We ran r²SCAN on GdB3O6 (gadolinium metaborate) [P-6c2, No. 188] and found that its max. atomic moment is 6.87 Bohr magnetons, its Js is 0.00 T and its min(E_non-FM) − EFM is -1 meV per magnetic atom.

When Rh3VO6 [R3, No. 146] is calculated with r²SCAN+U (remark: the magnetic order is undecided), the max. atomic moment is 1.50 Bohr magnetons, the Js is 0.22 T and the min(E_non-FM) − EFM is 0.0 meV per magnetic atom.